Computed values

compound  symmetry  case  method  result
Hf1 Mg1 Pt1 Zn1  F-43m  -  rMS-RPBEl  density of states within about 0.4 eV of the Fermi level 0.408 states/eV per atom
Ni2GaGeO6  R3  In substituting for Ga, 1 in 4  BEEF-vdW  density of states within about 0.4 eV of the Fermi level 0.231 states/eV per atom; spin polarisation near the Fermi level 89.85 %; net spin moment of the cell 12 μB; largest spin moment on one atom 1.317 μB
La2Au3Cu  Pmm2  Ni substituting for Au (next to 3 Au), 1 in 12  DFT (PBEsol)  density of states within about 0.4 eV of the Fermi level 0.692 states/eV per atom
Au13 In3  P-6m2  Cd(In) (site 1 of 2), 1 in 6  r2SCAN meta-GGA  density of states within about 0.4 eV of the Fermi level 0.276 states/eV per atom
Ge4 Ni7 Pd1  Pm  Cu(Ni) (site 2 of 7), 1 in 14  r2SCAN meta-GGA  density of states within about 0.4 eV of the Fermi level 0.429 states/eV per atom
Al1 C1 N2 Ti4  P6_3/mmc  -  mTASK  density of states within about 0.4 eV of the Fermi level 0.348 states/eV per atom
Sc4CS3  Cmmm  -  SG4  density of states within about 0.4 eV of the Fermi level 0.313 states/eV per atom
Au4 Ti1  C2/m  Ni(Au), 1 in 24  DFT (PBEsol)  density of states within about 0.4 eV of the Fermi level 0.554 states/eV per atom